We ran LAK on Mg3ZnSe3Te (Cm) (remark: doubtful: it includes the strain energy of another functional's geometry) and found that its Zn4Se3Te–Mg4Se3Te mixing energy (Cm endmembers as reference) is 5.914 meV per atom.